1. GeSc₂S₂Te₂ [Imm2], +1.5% axial strain along [010] at fixed cross-section: WC theoretical band gap 0.00 eV
2. IrBO₃ [R3̄c]: hybrid DFT (HSE06) theoretical band gap 3.60 eV
3. RuPtPdCu [F4̄3m]: HSE12s theoretical band gap 0.00 eV
4. potassium niobate [P4mm], applied [110]–[001] shear of +1.8%: evGW@r2SCAN theoretical band gap 4.03 eV